Nb2WRh3Al6 (Cmmm)
functional: WC
remark: doubtful: it includes the strain energy of another functional's geometry
mixing energy relative to NbRhAl₂ and WRhAl₂ in the P4/mmm structure: -4.235 meV/atom